Calculated properties

Task: estimate the B3LYP-D4/C-PCM result for the first transition state in the aqueous cleavage of the Si-O bond of SiH2(OSiH3)-OSiH3 (a cluster model of hydrogen silsesquioxane) by acid hydrolysis with H3O⁺ (3 further explicit waters, etchant at 1 mol/L, associative path; at this point: Si-O forms and H transfer).
Answer: Si-O distance (bond to the leaving group) 1.847 Å, magnitude of the imaginary frequency 421 cm-1, Si-O distance (forming bond) 1.977 Å and angle between the forming bond and the bond to the leaving group 174 degrees

Task: estimate the B3LYP-D4/C-PCM result for the first intermediate in the aqueous cleavage of the Si-O bond of Si(OH)2-O in the ring Si(OH)2O(SiH2O)4 (a cluster model of SiO2) by water (helped by H3PO4) (3 further explicit waters, etchant at 1 mol/L, associative path; at this point: adduct).
Answer: Si-O distance (bond to the leaving group) 1.649 Å

Q: What does B3LYP-D4/C-PCM give for the second transition state in the aqueous cleavage of the Si-O bond of Si(OH)F2-OH by HF (3 further explicit waters, etchant at 1 mol/L, associative path; at this point: H transfer)?
A: The Si-O distance (bond to the leaving group) is 1.698 Å and the magnitude of the imaginary frequency is 396 cm-1.

Task: estimate the B3LYP-D4/C-PCM result for the third transition state in the aqueous cleavage of the Si-O bond of Si(OH)2-O in the ring Si(OH)2O(SiH2O)3 (a cluster model of SiO2) by water (3 further explicit waters, in pure water, associative path; at this point: Si-O breaks and H transfer).
Answer: Si-O distance (bond to the leaving group) 1.894 Å and magnitude of the imaginary frequency 586 cm-1

Task: estimate the B3LYP-D4/C-PCM result for Si(OCH2CH3)3-OCH2CH3(aq) (before any attack on the bond shown by the dash).
Answer: Si-O distance (bond to the leaving group) 1.631 Å

Task: estimate the ωB97X-D3(BJ) result for the transition state of the gas-phase reaction Si(CH3)3(OCH3) + HOSiH2OSiH2OH → Si(CH3)3(OSiH2OSiH2OH) + CH3OH (singlet path; path: proton relay through the neighboring OH; second reactant: a molecular model of a pair of neighbouring silanols; surface modeled: silica).
Answer: Si-O distance (breaking bond) 1.83 Å, Si-O Mayer bond order (breaking bond) 0.68, H-O distance (shorter breaking bond) 1.48 Å, H-O Mayer bond order (shorter breaking bond) 0.28, H-O distance (longer breaking bond) 1.51 Å and H-O Mayer bond order (longer breaking bond) 0.22

Task: estimate the B3LYP-D4/C-PCM result for transition state 2 of the SiF3-OSi(OH)3 + HF2⁻ reaction in aqueous solution (Si–O scission, cluster model of SiO2) (3 further explicit waters, etchant at 1 mol/L, associative path; at this point: Si-F forms and H transfer).
Answer: Si-O distance (bond to the leaving group) 1.684 Å, magnitude of the imaginary frequency 40 cm-1, Si-F distance (forming bond) 2.598 Å and angle between the forming bond and the bond to the leaving group 81 degrees

Task: estimate the ωB97X-D3(BJ) result for the gas-phase ligand exchange Si(OCH3)4 + AlH3 → SiH(OCH3)3 + AlH2(CH3O).
Answer: Si-O distance (reacting bond in the first reactant) 1.63 Å, Si-O Mayer bond order (reacting bond in the first reactant) 1.21, Hirshfeld charge on the Si in the first reactant 0.55 e, Al-H distance (reacting bond in the second reactant) 1.59 Å, Al-H Mayer bond order (reacting bond in the second reactant) 0.95 and Hirshfeld charge on the Al in the second reactant 0.49 e